Task: estimate the RPBE ΔSCF on r²SCAN+rVV10 geometries result for a Si atom (in SiH2; bonded to 2 H, and to 3 Cu of the surface) of the adsorbed product of the step SiH3* → SiH2* + H* (earlier: SiH4 dissociates at its bond to H) on bare Cu(111) (coverage 1.14 per nm²) (remark: not checked against measurements; the product may have lower forms).
Answer: Si 2p3/2 BE shift from Si with 4 bonded H neighbors in SiH4 vapor (WF of the adsorbate-free surface added) -3.25 eV

Q: What does CCSD(T) with a fixed core hole on r²SCAN+rVV10 geometries give for a Si atom (bonded to 3 H and N) of gaseous (dimethylamino)silane (SiH3(NMe2)) (isolated molecule)?
A: The Si 2p3/2 binding energy shift relative to Si bonded to 4 H in gas-phase SiH4 is -0.38 eV.

Q: What does r²SCAN ΔSCF on r²SCAN+rVV10 geometries give for a Si atom (bonded to 3 H and N; one of 3 alike) of intact adsorbed trisilylamine on amorphous HfO2 with 6.7 F per nm² (coverage 0.84 per nm²) (remark: not checked against measurements; one small patch, and a learned potential made the glass; the surface is metastable, as it has a lower form)?
A: The Si 2p3/2 core-electron binding energy shift (ΔCEBE) relative to Si attached to 3 H and N in an isolated SiH3(NSi2H6) molecule is 0.27 eV, the initial-state Si 2p3/2 CLS vs. Si bonded to 3 H and N in gas-phase SiH3(NSi2H6) is 1.42 eV and the final-state (screening) contribution to the Si 2p3/2 core-level shift relative to Si bonded to 3 H and N in gaseous SiH3(NSi2H6) is -1.15 eV.

Q: What does HSE06 ΔSCF on r²SCAN+rVV10 geometries give for a Si atom (in SiH3; bonded to 3 H, and to O of the surface) of the adsorbed product of the step O-H* + SiH3(NiPr2) → O-SiH3* + HNiPr2 on GaAs(110) fully covered with Ga-OH and As-H groups (one OH per top Ga, one H per top As) (adsorption density 0.74 nm⁻²) (remark: not checked against measurements; the surface is metastable, as it has a lower form; the product may have lower forms)?
A: The Si 2p3/2 core-electron binding energy shift (ΔCEBE) relative to Si attached to 3 H and N in an isolated SiH3(NiPr2) molecule is -0.59 eV.

Q: What does PBEsol ΔSCF on r²SCAN+rVV10 geometries give for a Si atom (in a molecule with no bond to the surface; bonded to 2 H and 2 N) of intact adsorbed SiH2(NHtBu)2 on β-Si3N4(0001) with 6.0 NH2 and 6.0 NH per nm² (coverage 0.67 per nm²) (remark: not checked against measurements)?
A: The core-level Si 2p3/2 binding-energy shift (relative to Si bonded to 2 H and 2 N in gaseous SiH2(NHtBu)2) is -1.13 eV.

Task: estimate the r²SCAN ΔSCF on r²SCAN+rVV10 geometries result for a Si atom (bonded to 3 H and N) of intact adsorbed SiH3(NiPr2) on clean (10-10) surface of GaN (adsorption density 1.01 nm⁻²) (remark: not checked against measurements; at best metastable, as a reacted form is lower).
Answer: Si 2p3/2 core-electron binding energy shift (ΔCEBE) relative to Si attached to 3 H and N in an isolated SiH3(NiPr2) molecule 0.25 eV, initial-state Si 2p3/2 CLS vs. Si bonded to 3 H and N in gas-phase SiH3(NiPr2) 1.86 eV and final-state (screening) contribution to the Si 2p3/2 core-level shift relative to Si bonded to 3 H and N in gaseous SiH3(NiPr2) -1.61 eV

Task: estimate the RPBE ΔSCF on r²SCAN+rVV10 geometries result for a Si atom (in C8H21N2Si; bonded to H and 2 N, and to O of the surface) of reacted SiH2(NEt2)2 (split into C8H21N2Si (on O) and H (on Mo)) on Mo(110), with half a layer of O in threefold hollows (2×1) (coverage 0.55 per nm²) (remark: not checked against measurements; other products may be lower).
Answer: core-level Si 2p3/2 binding-energy shift (relative to Si bonded to 2 H and 2 N in gaseous SiH2(NEt2)2, after adding the adsorbate-free surface's work function) 0.11 eV

Q: What does PBEsol ΔSCF on r²SCAN+rVV10 geometries give for a Si atom (bonded to 2 N and 2 C) of intact adsorbed SiMe2(NMe2)2 on bare anatase TiO2(101) (coverage 0.86 per nm²) (remark: not checked against measurements)?
A: The Si 2p3/2 CLS w.r.t. Si coordinated to 2 N and 2 C in the free Me2Si(NMe2)2 molecule is 0.98 eV.

Task: estimate the PBEsol ΔSCF on r²SCAN+rVV10 geometries result for a Si atom (in H2ISi; bonded to 2 H and I, and to Ti of the surface) of the adsorbed product of the step SiH2I2 → SiH2I* + I* on clean (100) surface of TiN (adsorption density 0.86 nm⁻²) (remark: not checked against measurements; the program warned about the relaxation's electronic state; the product may have lower forms).
Answer: Si 2p3/2 CLS (reference: Si bonded to 2 H and 2 I in SiH2I2 gas, adsorbate-free surface WF added) -4.89 eV

Q: What does PBEsol ΔSCF on r²SCAN+rVV10 geometries give for a Si atom (in F3Si; bonded to 3 F, and to Ge of the surface) of reacted SiF4 (split into F3Si (on Ge) and F (on Si)) on p(2×2) asymmetric-dimer phase of clean Si0.5Ge0.5(100) (adsorption density 0.82 nm⁻²) (remark: not checked against measurements; one random arrangement of the alloy; other products may be lower)?
A: The Si 2p3/2 binding energy shift relative to Si bonded to 4 F in gas-phase SiF4 is -4.02 eV.

Q: What does r²SCAN ΔSCF on r²SCAN+rVV10 geometries give for a Si atom (in Cl2HSi; bonded to H and 2 Cl, and to O of the surface) of reacted SiHCl3 (split into Cl2HSi (on Ga and O) and Cl (on Ga)) on adsorbate-free β-Ga2O3(010) (adsorption density 0.73 nm⁻²) (remark: not checked against measurements; the surface is metastable, as it has a lower form; other products may be lower)?
A: The Si 2p3/2 core-level shift relative to Si bonded to H and 3 Cl in gas-phase SiHCl3 is -0.40 eV, the ΔEIS(Si 2p3/2) relative to Si bonded to H and 3 Cl in gaseous SiHCl3 is 0.69 eV and the ΔEFS(Si 2p3/2) relative to Si bonded to H and 3 Cl in gaseous SiHCl3 is -1.09 eV.

Q: What does PBEsol ΔSCF on r²SCAN+rVV10 geometries give for a Si atom (bonded to 2 H and 2 N) of intact adsorbed SiH2(NHtBu)2 on Ru(0001) with one hcp-bound O atom per four top-layer Ru atoms (2×2 periodicity) (adsorption density 0.57 nm⁻²) (remark: not checked against measurements; at best metastable, as a reacted form is lower)?
A: The core-level Si 2p3/2 binding-energy shift (relative to Si bonded to 2 H and 2 N in gaseous SiH2(NHtBu)2, after adding the adsorbate-free surface's work function) is -0.24 eV.

Task: estimate the PBEsol ΔSCF on r²SCAN+rVV10 geometries result for a Si atom (in ClH2Si; bonded to 2 H and Cl, and to O of the surface) of reacted SiH2Cl2 (split into ClH2Si (on O) and Cl (on In)) on clean (111) facet of bixbyite-structured In2O3 (adsorption density 0.56 nm⁻²) (remark: not checked against measurements; other products may be lower).
Answer: Si 2p3/2 XPS chemical shift vs. Si bonded to 2 H and 2 Cl in SiH2Cl2 vapor -1.20 eV

Q: What does r²SCAN ΔSCF on r²SCAN+rVV10 geometries give for a Si atom (in Cl3Si; bonded to 3 Cl, and to O of the surface) of reacted SiCl4 (split into Cl3Si (on O) and Cl (on Zn)) on fluorinated wurtzite ZnO(10-10) slab, 11.9 F per nm² (adsorption density 0.75 nm⁻²) (remark: not checked against measurements; the surface is metastable, as it has a lower form; other products may be lower)?
A: The Si 2p3/2 binding energy shift relative to Si bonded to 4 Cl in gas-phase SiCl4 is -0.24 eV, the Si 2p3/2 BE shift, initial-state part (reference: Si bonded to 4 Cl in gas-phase SiCl4) is 0.81 eV and the Si 2p3/2 final-state shift (screening part only) vs. Si bonded to 4 Cl in SiCl4(g) is -1.05 eV.

Q: What does HSE06 ΔSCF on r²SCAN+rVV10 geometries give for a Si atom (in Cl4Si2; bonded to 2 Cl and Si, and to N of the surface; one of 2 alike) of reacted Si2Cl6 (split into Cl4Si2 (on Al and N) and 2 × Cl (on Al)) on clean (10-10) surface of AlN (adsorption density 1.08 nm⁻²) (remark: not checked against measurements; other products may be lower)?
A: The Si 2p3/2 binding energy shift relative to Si bonded to 3 Cl and Si in gas-phase Si2Cl6 is -1.68 eV.

Q: What does RPBE ΔSCF on r²SCAN+rVV10 geometries give for a Si atom (in C6H18N3Si; bonded to 3 N, and to Pt of the surface) of reacted SiH(NMe2)3 (split into C6H18N3Si (on Pt) and H (on Pt)) on clean Pt(111) (adsorption density 0.94 nm⁻²) (remark: not checked against measurements; other products may be lower)?
A: The core-level Si 2p3/2 binding-energy shift (relative to Si bonded to H and 3 N in gaseous SiH(NMe2)3, after adding the adsorbate-free surface's work function) is 0.49 eV.